DFT results

Crystal & Functional & Result \\
\hline
a-Ti$_{0.62}$(Si,Ge)0.38/Si$_{0.5}$Ge$_{0.5}$ contact sample #3 with Si-site Sb (plane 1, site #1, neighbors 3 × Ti, 2 × Ge, 1 × Si) & HSE06 (our DFT code, unrelaxed) & segregation energy from the bulk -1.70 eV; shift of the electron barrier -0.161 eV \\
sulfur replacing germanium at site 4 (surrounded by 2 Ti and 3 Ge) in atomic plane 1 of sample 3 of an amorphous Ti$_{0.50}$Ge$_{0.50}$ contact on germanium & r2SCAN (VASP, relaxed) & segregation energy from the bulk -1.96 eV; shift of the electron barrier -0.288 eV; volume added by the dopant -3.80 Å³ \\
B-for-Si substitution at plane 3, site 2 (4-fold coordinated by Si) in a-Ti$_{0.33}$Si$_{0.67}$-on-Si contact sample 3 & HSE06+SOC (our DFT code) & segregation energy from the bulk -0.542 eV; shift of the electron barrier 0.809 eV \\
substitutional As on Si site 2 (1 Ge and 3 Si neighbors) in layer 4 of the a-Ti$_{0.50}$(Si,Ge)0.50/Si$_{0.5}$Ge$_{0.5}$ interface (sample 9) & a tunnelling model on HSE06+SOC & log10 of the contact resistivity in Ω cm² -9.46 \\
surface oxygen on a monolayer Pt film on Ru(0001) after 30 × 10⁻⁶ Torr·s of O$_{2}$ at 200 K & kinetic Monte Carlo on the mean of r2SCAN and BEEF-vdW & oxygen coverage 0.00 ML \\
Tl hopping along Si⁰-Si²⁺-O at a Si(001)/SiO2 interface, model A (entry 20: Si-Si 2.36 Å, Si-O-Si 139°) at -7.0% strain & PET-MAD (a learned potential) & formation energy relative to the atom in crystalline Si 1.22 eV; energy change in the hop -0.017 eV \\
reaction in which (H$_{3}$SiO)$_{3}$Si–OCH$_{2}$F eliminates CH$_{2}$O & MP2 (PySCF) & barrier 1.571 eV; reaction energy 0.028 eV \\
H hopping along As(for O)-Si⁴⁺-CH2(for O) in amorphous SiO2, model E (around 31: Si-O-Si 120° and 120°) & DFT-HSE06 & formation energy relative to the atom in crystalline Si -2.55 eV; migration barrier 2.68 eV \\
silicon contacted by amorphous Ti$_{0.50}$Si$_{0.50}$ (wide sample 5) with P in place of Si at site 7 of plane 4 (4 neighboring Si atoms) & HSE06+SOC & segregation energy from the bulk -0.505 eV; shift of the electron barrier -0.521 eV \\
Sn-for-Si substitution at plane 4, site 1 (4-fold coordinated by Si) in a-Hf$_{0.50}$Si$_{0.50}$-on-Si contact sample 4 & a tunnelling model on HSE06+SOC & log10 of the contact resistivity in Ω cm² -9.22 \\
Ru Σ7(0001) twist grain boundary with C at interstitial site 1 & PET-MAD (a learned potential) & segregation energy per defect -0.678 eV; excess volume 0.240 Å \\
free H$_{2}$(H$_{3}$C)Si-OSi(OH)$_{3}$ & CCSD(T) at the basis limit & Si-O bond energy 5.948 eV; reaction energy with an F atom -0.763 eV \\
Cu Σ3(111) grain boundary with Si substituted at the loose site and a vacancy at the tight site (2× supercell) & PET-MAD (a learned potential) & segregation energy per defect -0.0202 eV; boundary energy 1.69 J/m²; excess volume 1.85 Å \\
Σ11(332) GB in Mo with substitutional S at the compressed site & PET-MAD (a learned potential) & segregation energy per defect -1.82 eV; boundary energy 0.534 J/m²; excess volume 0.640 Å \\
second variant of the Σ19(116) boundary in molybdenum with the atom at the large-volume site removed from a 2-fold cell & PET-MAD (a learned potential) & segregation energy per defect -0.519 eV; boundary energy 2.64 J/m²; excess volume 0.256 Å \\
B-for-Si substitution at plane 3, site 1 (4-fold coordinated by Si) in a-Ni$_{0.50}$Si$_{0.50}$-on-Si contact sample 1 & a tunnelling model on HSE06+SOC & log10 of the contact resistivity in Ω cm² -9.26 \\